## tetragonal Ba3 Hf2 O7 in I4/mmm, No. 139, vanadium dopant on a Hf site, 1/4 substitution
HSE06 results
calculated E_LUMO − E_HOMO: 2.929 eV
maximum local spin moment: 0.986 μ_B

## trigonal Al3 As2 B3 P4 in P3m1, No. 156, V_As× (4-fold site), 48-atom supercell
r²SCAN results
calculated E_LUMO − E_HOMO: 0.000 eV

## CoVO4 in C2/m, Ti substituting for V, 1 in 6
HSE06 results
calculated E_LUMO − E_HOMO: 2.177 eV
total spin magnetic moment of the cell: 1 μ_B
maximum local spin moment: 0.858 μ_B

## In8P7As in Amm2, neutral As-on-In antisite (site 1 of 6), 32-atom cell
v2-sregTM results
calculated E_LUMO − E_HOMO: 0.148 eV

## In3Al2AsSb4 in Imm2, neutral Sb-on-In antisite (site 3 of 3), 30-atom cell
r²SCAN results
calculated E_LUMO − E_HOMO: 0.139 eV

## stannite copper cadmium tin selenide, Ir_Cu, 1/8 substitution
r2SCAN+rVV10 results
remark: doubtful: the moment doesn't fit the electron count, so bands are partly filled on this k-mesh
calculated E_LUMO − E_HOMO: 0.000 eV

## Sc2S3 in Fddd, Ru substituting for Sc (site 2 of 2), 1 in 16
HSE06 results
calculated E_LUMO − E_HOMO: 1.465 eV
total spin magnetic moment of the cell: 1 μ_B
maximum local spin moment: 0.839 μ_B

## monoclinic Al2 In3 P3 Sb2 in Cm, No. 8, N_P (site 3 of 3), 1/9 substitution
vdW-DF results
calculated E_LUMO − E_HOMO: 0.072 eV

## orthorhombic N3 Sc2 Y1 in Pmmn, No. 59, C_N (next to 4 Sc and 2 Y), x_C = 8.33%
r2SCAN+rVV10 results
remark: doubtful: the moment doesn't fit the electron count, so bands are partly filled on this k-mesh
calculated E_LUMO − E_HOMO: 0.000 eV

## trigonal In2 N1 P1 in P3m1, No. 156, H_i×, 32-atom supercell
HSE06 results
calculated E_LUMO − E_HOMO: 0.000 eV

## triclinic As2 In7 N2 P3 in P1, No. 1, Si_P (site 1 of 3), 1/6 substitution
HSE06 results
calculated E_LUMO − E_HOMO: 0.000 eV

## SrHfV2O8 in C2/m, N substituting for O (site 2 of 3), 1 in 32
PBEsol results
calculated E_LUMO − E_HOMO: 0.388 eV